DFT results

formula	space group	system	theory	remark	result	measured
In$_3$Ga$_2$AlAs$_6$	P3m1	Sn$_{\mathrm{As}}$ center (site 6 of 6), substituted fraction x = 1/18	r2SCAN	doubtful: it includes the strain energy of another functional's geometry	ΔE$_{sub}$ 2.05 eV	-
2H delafossite copper(I) gallium oxide	-	F$_{\mathrm{O}}$ center, dopant: F, 25%	PBE+U	doubtful	total spin magnetic moment of the cell 0.131 Bohr magnetons; largest atomic spin magnetic moment 0.042 Bohr magnetons	-
Zr$_3$Ti$_4$N$_7$	C2/m	neutral v$_{\mathrm{Ti}}$ center (site 2 of 2), 42-atom supercell	LDA	-	DOS within ~0.4 eV of E$_F$ 0.354 states/eV per atom	-
marcasite-type ruthenium diphosphide	-	-	PBEsol	-	computed largest E$_g$ near the Fermi energy 0.461 eV; computed E$_{LUMO}$ − E$_{HOMO}$ 0.461 eV	optical gap = 1.0 eV (ceramic, 298 K, approximate, sintered, diffuse reflectance)
iron sesquisulfide (Fe$_2$S$_3$)	R-3c	-	PBE	-	ΔH$_f$ -0.42 eV/atom	-
DyLuZn17	R3m	-	PBEsol	-	V/N 15.1 A^3/atom	-
MgCd$_2$HgSe$_4$(010)	Cm	t$_{film}$ = 10.7 Å	PBEsol	-	CBM depth below vacuum 4.47 eV	-
ScCu2InO4	C2/m	-	PBEsol	-	electron effective mass m* 0.51 m0	-